Simulation summary

| formula | space group | functional | CIE L* | CIELAB a* | CIELAB yellow-blue coordinate b* | C*ab |
|---|---|---|---|---|---|---|
| SrCaMgZn intermetallic | #99 | DFT-r2SCAN | 82 | -3 | 0.00 | 3 |
| Sc3NiIn5 intermetallic | #189 | DFT-r2SCAN | 75 | 3 | -2 | 3 |
| ScZr2Zn2 | Cmcm | DFT-r2SCAN | 79 | -1 | 0.00 | 1 |
| CaTaGe3 | P63/mmc | DFT-r2SCAN | 76 | 3 | 1 | 3 |
| cerium platinum silicide CePtSi2 | #63 | DFT-r2SCAN | 76 | -1 | 3 | 3 |
| LaAu10Zn2 intermetallic | #69 | DFT-r2SCAN | 87 | -3 | 15 | 15 |
| HfAuZn intermetallic | #194 | DFT-r2SCAN | 77 | -2 | 3 | 4 |
| Ba5Au2O2 | C2/m | r2SCAN+rVV10 | 66 | 6 | 47 | 47 |
| Pd4Al3 intermetallic | #148 | DFT-r2SCAN | 81 | 2 | 21 | 21 |
| beta1-NiZn | #123 | DFT-r2SCAN | 80 | 0.00 | 13 | 13 |
| Pd4AuB | C2/c | DFT-r2SCAN | 81 | 0.00 | 6 | 6 |
| strontium rhodium antimonide SrRh2Sb | #166 | DFT-r2SCAN | 69 | 11 | -5 | 12 |
| Ti3InN | Pm-3m | DFT-r2SCAN | 77 | -2 | -3 | 4 |
| RhPd2Ga8 intermetallic | #12 | DFT-r2SCAN | 82 | 1 | 4 | 4 |
| VPd6Pt2 intermetallic | #69 | DFT-r2SCAN | 89 | 1 | 2 | 2 |
| Nb5Pd4Si4 | I4/m | DFT-r2SCAN | 77 | 1 | 2 | 3 |
| Pt2AlSi | P21/m | DFT-r2SCAN | 76 | 2 | -2 | 3 |
| lanthanum nickel silicide LaNiSi | #109 | DFT-r2SCAN | 76 | 2 | 10 | 10 |
| MgNbNi2 intermetallic | #225 | DFT-r2SCAN | 78 | 2 | 0.00 | 2 |
| La5Ga2Sn5 intermetallic | #12 | DFT-r2SCAN | 76 | 1 | 2 | 2 |
| YbO | Fm-3m | DFT-r2SCAN | 62 | 3 | 7 | 8 |
| calcium palladium silver antimonide Ca2Pd3AgSb4 | #115 | DFT-r2SCAN | 65 | 22 | -2 | 22 |
| Cu2O | P21/m | DFT-r2SCAN | 62 | 2 | -4 | 5 |
| calcium rhodium germanide CaRhGe3 | #65 | DFT-r2SCAN | 70 | 5 | -2 | 5 |
| Zn12Bi intermetallic | #139 | DFT-r2SCAN | 94 | 0.00 | 0.00 | 0.00 |
| titanium gallium silicide Ti2GaSi | #38 | DFT-r2SCAN | 76 | 3 | 2 | 4 |
| La4Au3Ga intermetallic | #25 | DFT-r2SCAN | 81 | -3 | 10 | 10 |
| La6P5S | C2/m | r2SCAN+rVV10 | 62 | 1 | 3 | 3 |
| Mg5Ag2Ga5 intermetallic | #12 | DFT-r2SCAN | 88 | 0.00 | -1 | 1 |
| LaYAg2 intermetallic | #123 | DFT-r2SCAN | 74 | 9 | 0.00 | 9 |
| YPtCuIn intermetallic | #216 | DFT-r2SCAN | 80 | -2 | 30 | 30 |
| Ba2In2Ge2As | #12 | DFT-r2SCAN | 76 | -3 | 2 | 4 |